DFT results

bare Ru(0001) surface, surface Ru atom (bonded to 9 Ru, and to 2 C and Hf of the adsorbate; 0.1 Å above the adsorbate-free surface's top heavy atom) beside intact adsorbed HfCp2Me2, at a coverage of 0.99/nm² by r2SCAN on r2SCAN+rVV10 geometries (remark: partly dissociated, with a bond stretched by over 18%) → net Bader charge of the ruthenium atom in the ground state 0.08 e, atoms-in-molecules (AIM) charge on Ru with the core vacancy present and its charge counted -0.21 e